Li10Ga2SeS7 (space group P-1), middle pair; OFR2 (remark: doubtful: it includes the strain energy of another functional's geometry); pair interaction energy E<sub>int</sub> (negative values indicate attraction): -0.013 eV
VAu7Cu8 (space group I4/mmm), middle pair; CHGNet 0.3.0 (machine-learned potential); pair interaction energy E<sub>int</sub> (negative values indicate attraction): -0.050 eV
triclinic Ag<sub>4</sub>Na<sub>2</sub>SrK<sub>5</sub>As<sub>4</sub> (space group P1), pair arrangement: intermediate; PBEsol (remark: doubtful: the reference from which the result counts may be unsound); pair interaction energy E<sub>int</sub> (negative values indicate attraction): -0.001 eV
monoclinic Au<sub>5</sub>Ni<sub>13</sub>Li<sub>2</sub> (space group C2/m), pair arrangement: intermediate; HSE06 (remark: doubtful: it includes the strain energy of another functional's geometry); pair interaction energy E<sub>int</sub> (negative values indicate attraction): 3.035 eV
Ta5MoIr6 (space group Cm), close pair; PBEsol (remark: doubtful: the reference from which the result counts may be unsound); pair interaction energy E<sub>int</sub> (negative values indicate attraction): 0.095 eV
Mg4Ag4Zn7Ga (space group C2/m), close pair; HISS (remark: doubtful: it includes the strain energy of another functional's geometry); pair interaction energy E<sub>int</sub> (negative values indicate attraction): 0.044 eV
monoclinic Ti<sub>3</sub>Ba<sub>3</sub>PO<sub>8</sub> (space group Cm), dopants on nearby sites; PBEsol (remark: doubtful); pair interaction energy E<sub>int</sub> (negative values indicate attraction): -3.537 eV
triclinic Pd<sub>3</sub>Pt<sub>3</sub>S<sub>11</sub>Cl (space group P1), widely separated impurity pair; rVV10; pair interaction energy E<sub>int</sub> (negative values indicate attraction): -0.020 eV
triclinic Pt<sub>3</sub>Cs<sub>6</sub>CP<sub>5</sub> (space group P1), pair arrangement: intermediate; r²SCAN; pair interaction energy E<sub>int</sub> (negative values indicate attraction): -0.447 eV
orthorhombic Ni<sub>7</sub>MnMg<sub>4</sub> (space group Cmm2), dopants on nearby sites; MS1 (remark: doubtful: it includes the strain energy of another functional's geometry); pair interaction energy E<sub>int</sub> (negative values indicate attraction): 0.313 eV
Zr4Ni7PdSb4 (space group P-6m2), close pair; HSE12s (remark: doubtful: it includes the strain energy of another functional's geometry); pair interaction energy E<sub>int</sub> (negative values indicate attraction): -0.006 eV
hexagonal In<sub>7</sub>VSe<sub>8</sub> (space group P-6m2), dopants on nearby sites; rVV10; pair interaction energy E<sub>int</sub> (negative values indicate attraction): 0.621 eV
orthorhombic NiGa<sub>7</sub>Sb<sub>8</sub> (space group Fmm2), dopants on nearby sites; PET-OMat-S+D3(BJ) (machine-learned potential); pair interaction energy E<sub>int</sub> (negative values indicate attraction): 0.013 eV
triclinic Ca<sub>3</sub>Na<sub>6</sub>Ge<sub>3</sub>Se<sub>2</sub>Br<sub>16</sub> (space group P1), widely separated impurity pair; PET-OMat-S (machine-learned potential); pair interaction energy E<sub>int</sub> (negative values indicate attraction): -0.101 eV
orthorhombic Pd<sub>7</sub>SiAl<sub>8</sub> (space group Cmmm), pair arrangement: intermediate; HSE06 (remark: doubtful: it includes the strain energy of another functional's geometry); pair interaction energy E<sub>int</sub> (negative values indicate attraction): 0.612 eV
monoclinic Si<sub>10</sub>C<sub>9</sub>Br (space group Cm), dopants on nearby sites; r²SCAN (remark: doubtful: the cells may differ in a second way, such as a distortion that only some of them made, so their differences needn't come from the stated change); pair interaction energy E<sub>int</sub> (negative values indicate attraction): -1.919 eV
orthorhombic Ga<sub>9</sub>Au<sub>2</sub>Cu<sub>10</sub>Mg<sub>3</sub>Ca<sub>6</sub> (space group C222), dopants on nearby sites; HSE06 (remark: doubtful: it includes the strain energy of another functional's geometry); pair interaction energy E<sub>int</sub> (negative values indicate attraction): 0.014 eV
monoclinic Sn<sub>4</sub>Pb<sub>4</sub>Se<sub>2</sub>SbTe<sub>5</sub> (space group Cm), dopants on nearby sites; HSE06 (remark: doubtful: it includes the strain energy of another functional's geometry); pair interaction energy E<sub>int</sub> (negative values indicate attraction): -0.090 eV
monoclinic Mg<sub>8</sub>O<sub>2</sub>AsS<sub>5</sub> (space group Cc), pair arrangement: intermediate; PET-OMat-S (machine-learned potential); pair interaction energy E<sub>int</sub> (negative values indicate attraction): 0.157 eV
monoclinic Hf<sub>14</sub>SrSi<sub>9</sub> (space group Cm), dopants on nearby sites; SevenNet-l3i5 (machine-learned potential); pair interaction energy E<sub>int</sub> (negative values indicate attraction): -0.400 eV
triclinic FeGe<sub>5</sub>N<sub>6</sub>O<sub>3</sub> (space group P1), dopants on nearby sites; PBE0 (remark: doubtful: it includes the strain energy of another functional's geometry); pair interaction energy E<sub>int</sub> (negative values indicate attraction): -0.395 eV
Nb9Ni2Pt16 (space group Immm), close pair; AM05 (remark: doubtful: it includes the strain energy of another functional's geometry); pair interaction energy E<sub>int</sub> (negative values indicate attraction): 0.107 eV
Ge3Bi10Se2Te21 (space group P3), close pair; rVV10 (remark: doubtful: the cell, or its vacuum, may be too small for this result); pair interaction energy E<sub>int</sub> (negative values indicate attraction): -0.328 eV
trigonal Al<sub>7</sub>In<sub>4</sub>GeAs<sub>10</sub>Sb<sub>2</sub> (space group P3m1), pair arrangement: intermediate; PET-OMat-S (machine-learned potential); pair interaction energy E<sub>int</sub> (negative values indicate attraction): -0.005 eV